Simulation summary

## amorphous multicomponent oxide with In, Ga and Zn cations in a mole ratio of 3:1:2, Zn atom (bonded to 4 O at 1.98 to 2.14 Å), sample 3, generated by quenching, no defect introduced
LAK on r²SCAN geometries results
remark: such values missed their lab check; a learned potential made the glass
⁶⁷Zn NQCC (C_Q): 32.0 MHz

## breakdown of CHCHCH already adsorbed on molybdenum (110) into C<sub>2</sub>H<sub>2</sub>* and CH*
harmonic transition-state theory on r²SCAN+rVV10//rev-vdW-DF2 results
remark: the same calculation in rev-vdW-DF2 missed its lab check on barriers
lg(k<sub>fwd</sub>/s⁻¹) at 200 °C: 11.5
lg(k<sub>fwd</sub>/s⁻¹) at 300 °C: 11.8
lg(k<sub>fwd</sub>/s⁻¹) at 400 °C: 11.9
lg(k<sub>rev</sub>/s⁻¹) at 300 °C, site-normalised, unit coverages: -0.2

## gaseous RuI3, 10 Pa in 100 Pa of N2
unimolecular rate theory on r²SCAN-D4//PBE0-D3(BJ) results
remark: the same calculation in ωB97M-V missed its lab check on main-group rates; spin-orbit coupling is treated only roughly
decadic logarithm of the maximum total rate coefficient for single-step unimolecular decomposition in s⁻¹ at 100 °C: -13.4
decadic logarithm of the maximum total rate coefficient for single-step unimolecular decomposition in s⁻¹ at 200 °C: -8.2
decadic logarithm of the maximum total rate coefficient for single-step unimolecular decomposition in s⁻¹ at 300 °C: -4.9
decadic logarithm of the maximum total rate coefficient for single-step unimolecular decomposition in s⁻¹ at 400 °C: -2.6
minimum possible temperature for the overall single-step unimolecular decomposition rate to reach 0.01 s⁻¹: 435 °C

## orthorhombic TiSi<sub>2</sub> (Cmcm, No. 63), Vac<sub>Si</sub>
RPBE results
remark: the same calculation in r2SCAN missed its lab check on diffusion in compounds
E<sub>f</sub>,eff (300 °C, stoichiometric composition): 0.81 eV

## a Si dangling bond (backed by one Ge, one O and one Si) with added O near the interface of HfO2/SiO2 on Si0.75Ge0.25(001) strained to Si, 0.6 Å into the Si0.75Ge0.25 from interface 1, the upper (001) face of Si0.75Ge0.25 against SiO2
HISS results
remark: one site in one model; shallow levels aren't counted; a lower structure may be missing; the passivant also bonds to other atoms; the defect moves or rebonds away from this site
energetically favoured charge state with E<sub>F</sub> at the top of the Si<sub>0.75</sub>Ge<sub>0.25</sub> valence band: 1 e
q (E<sub>F</sub> at Si<sub>0.75</sub>Ge<sub>0.25</sub> CBM): -1 e

## amorphous multicomponent oxide with In, Ga and Zn cations in a mole ratio of 5:1:6, In atom (with a share of the trapped electrons; neighbours O at 2.12, 2.12 and 2.20 Å; nearest metal In at 2.79 Å; 2.3 Å from the defect) at an O vacancy holding one H (charge -1; as H on metal; the missing O was bonded to 2 In and 2 Zn; nearest metals Zn at 2.0 Å, Zn at 2.1 Å, In at 2.1 Å, In at 2.3 Å and In at 3.7 Å)
LAK ΔSCF on r²SCAN geometries results
remark: not checked against measurements; a learned potential made the glass; metals trap two of the electrons, and in HSE06 such forms are almost never as stable as charge +1; includes a lasting rearrangement of the glass; without the cell's charged background, about 0.2 eV higher per unit of positive charge
In 3d XPS binding energy shift vs. the mean over In atoms in the defect-free film: -0.07 eV

## neutral Li atom interacting with a neutral Cs atom in vacuum, zero of energy at infinitely separated atoms, lowest electronic state obtained
scalar-relativistic LDA results
remark: not checked against measurements
interaction energy at a separation of 0.8 Å: 98.60 eV
interaction energy at a separation of 0.9 Å: 67.14 eV
interaction energy at a separation of 1 Å: 47.16 eV
interaction energy at a separation of 1.1 Å: 33.72 eV
interaction energy at a separation of 1.2 Å: 24.23 eV
interaction energy at a separation of 1.3 Å: 17.39 eV

## polar Pca2₁ phase of HfO<sub>2</sub> with 12.5 cat.% Gd and 12.5 cat.% Nb, zero stress, one Hf<sub>24</sub>Gd<sub>4</sub>Nb<sub>4</sub>O<sub>64</sub> special quasirandom structure (SQS)
LDA results
remark: not checked against measurements
ε<sub>∞</sub> (mean): 5.37

## α-cristobalite SiO2(101) with 4.9 single silanols per nm², reaction O-H* + SiH4 → O-SiH3* + H2 (first ligand exchange), 1.63 nm² cell
transition-state theory on rev-vdW-DF2//r²SCAN+rVV10 results
remark: r2SCAN+rVV10 missed its lab check on barriers
decadic logarithm of the rate per available site in 1/s, from the gas phase over the barrier, at 1 Torr and 100 °C: -16.1
decadic logarithm of the rate per available site in 1/s, from the gas phase over the barrier, at 1 Torr and 200 °C: -12.2
decadic logarithm of the rate per available site in 1/s, from the gas phase over the barrier, at 1 Torr and 300 °C: -9.6
decadic logarithm of the rate per available site in 1/s, from the gas phase over the barrier, at 1 Torr and 400 °C: -7.8
log10 of the rate constant in s⁻¹ from the adsorbed state at 100 °C: -9.2
log10 of the rate constant in s⁻¹ from the adsorbed state at 200 °C: -4.9

## Pca2_1 ZrO<sub>2</sub>:(Y,Sc) with 3.12% Y and 3.12% Sc on the cation sublattice and 1.56% charge-compensating V_O on the O sublattice, cell and ions relaxed to zero stress, single Zr<sub>30</sub>YScO<sub>63</sub> SQS cell, single-domain state, 1 along the long axis, 3 along P measured from the fluorite phase
r²SCAN+rVV10 results
remark: not checked against measurements
piezoelectric stress coefficient e<sub>33</sub>: -1.46 C/m²
piezoelectric stress coefficient e<sub>31</sub>: -1.34 C/m²
piezoelectric stress coefficient e<sub>32</sub>: -1.67 C/m²
piezoelectric stress coefficient e<sub>15</sub>: -0.19 C/m²
piezoelectric stress coefficient e<sub>24</sub>: 0.73 C/m²

## Cu_2 cluster on Si(111):H with each top-layer Si atom bonded to one H, best structure from the search, no reaction with the substrate
rev-vdW-DF2 results
remark: the same calculation in r2SCAN+rVV10 missed its lab check; rests on an intact structure that is metastable against reacting with the surface
energy per metal atom referenced to the bulk phase of the metal: 1.81 eV
E<sub>b</sub> = (E<sub>slab</sub> + n E<sub>atom</sub> − E<sub>cluster</sub>/slab)/n: 1.79 eV

## MoO<sub>2</sub>F<sub>2</sub> + HI → MoO<sub>2</sub>FI + HF (gas-phase protonolysis)
PW6B95-D3(BJ)//ωB97X-D3(BJ) results
remark: the same calculation in ωB97M-V missed its lab check on activation energies
activation enthalpy at 298 K relative to the separated reactants on the singlet surface: 46.5 kJ mol⁻¹